Computed values

β-phase Ga2O3 (010) facet with a hydroxyl layer of 5.8 terminally bound and 5.8 bridge-bonded OH per nm², F atom (in F6Mo; bonded to Mo; one of 4 alike) of reacted MoF6 (split into F5MoO (with O from the slab, on Ga) and F (on Ga)), θ = 0.73 nm⁻² by HSE06 ΔSCF on r2SCAN+rVV10 geometries (remark: its lab check passed, but had no case like this; other products may be lower) -> BE(F 1s) relative to E_vac of the surface prior to adsorption (single-line experimental calibration) 689.77 eV
hydroxyl-terminated bixbyite In2O3(111) with 3.4 bridging OH groups per square nanometer, F atom (in F5W; bonded to W, and to In of the surface; one of 2 alike) of the adsorbed product of the step O-H* + WF6 → O-WF5* + HF, θ = 0.56 nm⁻² by PBEsol ΔSCF on r2SCAN+rVV10 geometries (remark: its lab check passed, but had no case like this; the product may have lower forms) -> BE(F 1s) relative to E_vac of the surface prior to adsorption (single-line experimental calibration) 690.29 eV
(101) facet of SiO2 in the α-cristobalite phase capped with 4.9 F per nm², surface F atom (bonded to C of the adsorbate; 0.3 Å above the adsorbate-free surface's top heavy atom) beside reacted CF2 (turned into CF3 (with F from the slab, on Si)), θ = 0.61 nm⁻² by PBEsol ΔSCF on r2SCAN+rVV10 geometries (remark: its lab check passed, but had no case like this; other products may be lower) -> BE(F 1s) relative to E_vac of the surface prior to adsorption (single-line experimental calibration) 693.58 eV
bare InP(110), F atom (bonded to In of the surface) of reacted NF3 (split into N (on In and P), 2 × F (on P) and F (on In)), coverage 0.68 per nm² by PBEsol ΔSCF on r2SCAN+rVV10 geometries (remark: its lab check passed, but had no case like this; other products may be lower) -> BE(F 1s) relative to E_vac of the surface prior to adsorption (single-line experimental calibration) 687.70 eV
bare (10-10) face of GaN, F atom (in F5W; bonded to W; F-W 1.83 Å; one of 3 alike) of the adsorbed product of the step WF6 → WF5* + F*, θ = 1.01 nm⁻² by HSE06 ΔSCF on r2SCAN+rVV10 geometries (remark: its lab check passed, but had no case like this; the product may have lower forms; less sure, as electrons probably drifted into a level that the hole pulls down) -> BE(F 1s) relative to E_vac of the surface prior to adsorption (single-line experimental calibration) 690.50 eV
Si(111)–CH3 (one Si–CH3 bond on each surface Si), F atom (bonded to Si of the surface) of reacted ClF3 (split into ClF (with no bond to the surface), CH3F (with CH3 from the slab, with no bond to the surface) and F (on Si)), θ = 0.87 nm⁻² by HSE06 ΔSCF on r2SCAN+rVV10 geometries (remark: other products may be lower) -> BE(F 1s) relative to E_vac of the surface prior to adsorption (single-line experimental calibration) 689.47 eV
bare (0001)-oriented β-Si3N4 surface, F atom (bonded to C; F-C 1.30 Å; one of 2 alike) of intact adsorbed hexafluorobutadiene, θ = 0.67 nm⁻² by HSE06 ΔSCF on r2SCAN+rVV10 geometries (remark: its lab check passed, but had no case like this; the surface is metastable, as it has a lower form; at best metastable, as a reacted form is lower; less sure, as electrons probably drifted into a level that the hole pulls down) -> BE(F 1s) relative to E_vac of the surface prior to adsorption (single-line experimental calibration) 695.04 eV
(0001)-oriented AlN with three-quarters of a monolayer of fluorine atoms, referenced to the topmost aluminum layer, surface F atom (bonded to Al; 0.1 Å below the adsorbate-free surface's top heavy atom; one of 2 alike) beside intact adsorbed HF, θ = 1.00 nm⁻² by PBEsol ΔSCF on r2SCAN+rVV10 geometries (remark: its lab check passed, but had no case like this; the slab has an unscreened polarization field; partly dissociated, with a bond stretched by over 18%; the slab's own field lowers the top's lines by roughly 0.55 eV against the substrate's; a bond of the surface opens) -> BE(F 1s) relative to E_vac of the surface prior to adsorption (single-line experimental calibration) 690.56 eV
HfO2 with an interfacial layer of SiO2 on Si0.75Ge0.25(001) strained to match silicon, added F atom (bonded to 1 Si at 1.63 Å; 0.4 Å into the Si0.75Ge0.25 from the Si0.75Ge0.25/SiO2 interface at the channel's upper face) at an O vacancy with added 2 F (charge 0; 0.2 Å into the Si0.75Ge0.25 from the Si0.75Ge0.25/SiO2 interface at the channel's upper face) in a stack by HSE06 ΔSCF (remark: atoms' shifts narrowly missed their lab check; one small model of the interface; the alloy is an ordered stand-in) -> F 1s line position on the binding-energy scale (Si0.75Ge0.25 VBM at zero, calibrated to one measured line) 685.36 eV
adsorbate-free Ta (110) facet, F atom (bonded to 3 Ta of the surface; one of 3 alike) of reacted ClF3 (split into Cl (on Ta) and 3 × F (on Ta)), θ = 0.81 nm⁻² by r2SCAN ΔSCF on r2SCAN+rVV10 geometries (remark: its lab check passed, but had no case like this; other products may be lower) -> F 1s core-level binding energy relative to E_F (calibrated against one experimental peak) 685.46 eV
bare GaAs(110), F atom (bonded to Ga of the surface) of reacted XeF2 (split into Xe (with no bond to the surface), F (on Ga) and F (on As)), coverage 0.74 per nm² by HSE06 ΔSCF on r2SCAN+rVV10 geometries (remark: its lab check passed, but had no case like this; other products may be lower) -> BE(F 1s) relative to E_vac of the surface prior to adsorption (single-line experimental calibration) 688.07 eV
clean Ge(100)-p(2×2) surface with asymmetric dimers, F atom (bonded to C; one of 6 alike) of intact adsorbed hexafluoroacetylacetone (enol), θ = 0.78 nm⁻² by r2SCAN ΔSCF on r2SCAN+rVV10 geometries (remark: its lab check passed, but had no case like this) -> BE(F 1s) relative to E_vac of the surface prior to adsorption (single-line experimental calibration) 692.26 eV
adsorbate-free Al (111) facet, F atom (bonded to Al of the surface; one of 2 alike) of reacted XeF2 (split into Xe (with no bond to the surface) and 2 × F (on Al)), θ = 0.91 nm⁻² by RPBE ΔSCF on r2SCAN+rVV10 geometries (remark: its lab check passed, but had no case like this; other products may be lower) -> F 1s core-level binding energy relative to E_F (calibrated against one experimental peak) 683.79 eV
Ir(111)-(2×2)-O (θ = 1/4, fcc sites), F atom (bonded to Ta; F-Ta 1.88 Å) of intact adsorbed TaF5, θ = 0.98 nm⁻² by RPBE ΔSCF on r2SCAN+rVV10 geometries (remark: its lab check passed, but had no case like this; a bond of the surface opens) -> F 1s core-level binding energy relative to E_F (calibrated against one experimental peak) 683.57 eV
SiO2 on Si(001) (model 4), added F atom (bonded to 1 Si at 1.57 Å; 1.9 Å into the amorphous SiO2 from the interface) at a Si dangling bond (backed by three O) with added F (charge 0; 2.6 Å into the amorphous SiO2 from the interface) in a stack by r2SCAN ΔSCF on HSE06 geometries (remark: atoms' shifts narrowly missed their lab check; one small model of the interface) -> F 1s BE (vs. Si VBM, calibrated to one measured peak) 686.39 eV
bare (-111) surface of monoclinic HfO2, F atom (in F4W; bonded to W, and to Hf of the surface; F-W 2.25 Å, F-surface Hf 2.06 Å) of the adsorbed product of the step WF5* → WF4* + F* (earlier: WF6 dissociates at its bond to F), θ = 0.76 nm⁻² by HSE06 ΔSCF on r2SCAN+rVV10 geometries (remark: its lab check passed, but had no case like this; the product may have lower forms) -> BE(F 1s) relative to E_vac of the surface prior to adsorption (single-line experimental calibration) 690.03 eV
clean α-Al2O3(0001) surface, F atom (in F4W; bonded to W; one of 2 alike) of the adsorbed product of the step WF5* → WF4* + F* (earlier: WF6 dissociates at its bond to F), θ = 0.73 nm⁻² by HSE06 ΔSCF on r2SCAN+rVV10 geometries (remark: its lab check passed, but had no case like this; the product may have lower forms; less sure, as electrons probably drifted into a level that the hole pulls down) -> BE(F 1s) relative to E_vac of the surface prior to adsorption (single-line experimental calibration) 690.36 eV